Relaxed structures from a DFT study of randomly placed F atoms on Ru sites in RuAl (Pm-3m); 11.8 per 100 lattice sites, or 24% of the Ru sites

They can include metastable forms, forms that only their symmetry keeps from distorting, and reference structures, such as a clean host or a free molecule. Many lattices were held, and may come from another functional. Learned potentials proposed many of the starting structures, and made any amorphous part.

A periodic cell (106 Al, 25 F and 81 Ru atoms), relaxed in PBEsol with the lattice free:
212
Lattice="0.0287 -5.9944 11.9738 -8.9782 9.0344 5.9869 -12.0092 -9.0379 -3.0451" pbc="T T T"
Al -10.414 -7.559 -1.543
F -13.023 -6.026 -1.201
Ru -12.009 -9.136 -0.23
Ru -8.914 -5.968 -0.154
Ru -8.972 -3.206 -0.046
Ru -6.012 -3.089 -0.035
Ru -15.168 -6.023 0.103
F -11.968 -5.185 0.763
F -11.955 -7.468 1.217
Al -13.767 -7.581 1.397
Al -1.526 -1.558 1.426
Al -13.507 -1.488 1.403
Al -10.431 -1.495 1.42
Al -1.527 1.291 1.359
Al -10.146 -7.469 1.485
Al -7.488 -4.579 1.548
Al -4.525 -4.507 1.461
Al -16.555 -4.438 1.456
Al -13.515 -4.432 1.479
Al -7.451 -1.664 1.502
Al -4.577 -1.587 1.501
Al -4.599 1.551 1.532
Al -10.413 -4.485 1.555
F -10.625 -6.06 2.632
Ru -12.006 -11.927 2.901
Ru -5.93 -6.055 2.946
Ru -3.009 -3.015 2.903
Ru -11.962 -2.887 2.876
Ru -11.903 -0.051 2.944
Ru -18.025 -0.014 2.912
Ru -6.053 -0.004 2.852
Ru -6.019 3.094 2.947
Ru -8.95 -9.01 2.958
F -13.262 -8.219 3.01
Ru -14.968 -5.758 2.981
Ru -14.922 -3.089 3.031
Ru -6.048 -3.08 2.986
Ru -17.946 -2.98 2.956
Ru -9.032 -2.997 3.046
Ru -8.916 0.041 3.029
Ru -3.036 0.002 2.954
F -15.031 -0.804 3.332
Al -4.561 -1.595 4.333
Al -1.513 -1.578 4.322
Al -13.497 1.421 4.302
Al -10.479 -10.439 4.369
Al -13.275 -4.568 4.377
Al -7.487 -4.576 4.438
Al -4.498 -4.481 4.45
Al -16.465 1.438 4.424
Al -4.67 1.438 4.353
Al -13.45 4.584 4.384
Al -13.462 -10.578 4.529
Al -7.527 -7.44 4.451
Al -10.426 -4.561 4.485
Al -16.566 -4.468 4.473
Al -19.411 -1.572 4.455
Al -16.517 -1.502 4.504
Al -13.479 -1.476 4.492
Al -10.407 -1.478 4.535
Al -7.415 -1.445 4.494
Al -10.456 1.284 4.48
Al -7.545 1.587 4.463
F -10.387 3.073 4.462
Al -7.471 4.517 4.507
Al -10.487 4.864 4.454
Al -10.371 -7.561 4.55
Al -13.378 -7.517 4.671
F -12.702 3.006 5.009
F -11.888 -2.557 5.171
F -6.074 1.486 5.672
Ru -14.9 -5.929 5.752
Ru -11.909 -11.985 5.903
Ru -8.944 -9.056 5.946
Ru -5.95 -6.006 5.932
Ru -2.96 -3.097 5.931
Ru -14.963 -3.024 5.929
Ru -8.877 -2.984 5.922
Ru -17.953 0.011 5.926
Ru -15.033 2.967 5.925
Ru -11.955 -9.065 5.982
Ru -11.902 -6.026 5.952
Ru -8.944 -5.956 6.027
Ru -18.007 -3.035 5.962
Ru -5.945 -2.978 5.992
Ru -14.907 0.024 6.041
Ru -12.031 0.083 5.978
F -3.864 1.222 6.039
Ru -8.947 5.975 5.977
Ru -12.013 6.066 5.968
Ru -8.897 8.94 5.955
Ru -14.935 -9.015 6.089
Ru -9.035 0.018 6.076
Ru -8.851 3.014 6.159
F -2.99 -0.87 6.494
Al -13.336 -4.417 7.332
Al -13.422 -10.574 7.442
Al -10.471 -7.542 7.425
Al -7.441 -7.509 7.44
Al -4.491 -7.484 7.412
Al -4.493 -4.49 7.438
Al -10.489 -4.422 7.418
Al -16.489 -1.512 7.394
Al -19.441 -1.441 7.433
Al -7.342 -1.357 7.377
Al -16.444 1.541 7.438
Al -10.455 -10.503 7.521
Al -16.46 -7.522 7.477
Al -13.421 -7.46 7.489
Al -7.364 -4.593 7.524
Al -16.463 -4.436 7.451
Al -1.442 -4.417 7.474
Al -13.428 -1.48 7.463
Al -10.563 -1.44 7.528
Al -13.455 1.54 7.459
Al -10.508 1.551 7.503
Al -7.408 1.6 7.531
Al -7.432 4.508 7.515
Al -10.434 4.554 7.473
Al -4.493 -1.527 7.559
Al -4.447 1.52 7.764
F -15.154 -6.225 8.078
F -8.397 -2.848 8.149
Ru -5.948 -9.081 8.84
Ru -2.914 -5.94 8.811
Ru -8.938 -12.038 8.922
Ru -14.938 -9.068 8.932
Ru -11.987 -9.003 8.933
Ru -17.959 -6.002 8.938
Ru -9.004 -6.034 8.893
Ru -11.924 -5.922 8.943
Ru -14.897 -2.95 8.884
Ru -8.893 0.043 8.948
Ru -11.939 3.07 8.907
Ru -8.952 -8.943 8.951
Ru -17.939 -2.98 8.952
Ru -11.98 -3.021 8.997
Ru -5.954 -2.981 8.989
Ru -2.968 -3.031 8.983
Ru -15.058 0.013 8.964
Ru -5.957 0.03 8.987
Ru -8.932 6.047 8.981
Ru -5.907 3.04 9.079
F -12.263 0.072 9.792
F -4.98 -6.015 10.11
Al -10.436 -10.453 10.313
Al -7.407 -10.498 10.339
Al -1.259 -4.626 10.276
Al -16.424 -4.485 10.329
Al -19.438 -4.441 10.329
F -8.936 3.025 10.338
Al -13.448 -10.284 10.435
Al -7.404 -7.669 10.387
Al -4.528 -7.719 10.437
Al -16.458 -7.58 10.425
Al -13.44 -7.462 10.406
Al -10.507 -7.501 10.406
Al -13.57 -4.559 10.403
Al -7.569 -4.406 10.407
Al -16.47 -1.501 10.433
Al -10.346 -1.503 10.356
Al -13.487 -1.433 10.426
Al -13.462 1.535 10.424
Al -10.369 1.562 10.373
Al -10.463 4.599 10.383
Al -10.358 -4.563 10.466
Al -4.502 -4.286 10.52
Al -4.456 -1.523 10.519
Al -7.421 -1.405 10.493
Al -7.46 1.541 10.527
Al -7.458 4.568 10.516
F -7.093 -6.019 11.113
Ru -11.927 -2.976 11.738
F -1.936 -3.738 11.82
Ru -14.935 -9.011 11.943
Ru -15.028 -6.026 11.904
Ru -17.771 -5.949 11.901
Ru -18.132 -3.03 11.948
Ru -8.968 -2.988 11.919
Ru -8.974 -0.001 11.918
Ru -14.927 0.099 11.906
Ru -12.001 3.009 11.855
Ru -11.891 -8.889 11.955
Ru -12.019 -5.926 11.96
F -3.855 -5.209 11.988
Ru -6.091 -2.923 12.007
F -15.796 -2.554 11.956
Ru -11.936 -0.002 12.043
Ru -5.89 0.039 11.976
F -8.828 -6.654 12.628
F -9.658 3.101 12.617
Al -16.49 -7.565 13.406
Al -13.515 -4.484 13.4
Al -10.42 -4.509 13.425
Al -13.419 -1.521 13.405
Al -16.516 -1.449 13.437
Al -10.409 1.546 13.425
Al -7.399 1.462 13.394
Al -16.436 -4.555 13.51
Al -19.486 -4.456 13.513
Al -10.417 -1.386 13.465
Al -7.511 -1.409 13.488
Al -4.434 -1.449 13.458
Al -7.593 -4.29 13.609
F -11.06 -2.948 14.235
F -8.046 3.035 14.3
Ru -14.946 -3.022 14.891
Ru -8.941 0.077 14.926
Ru -11.948 0.162 14.904
Ru -5.989 0.042 14.957
Al -10.447 1.617 16.448
Al -7.407 1.476 16.46
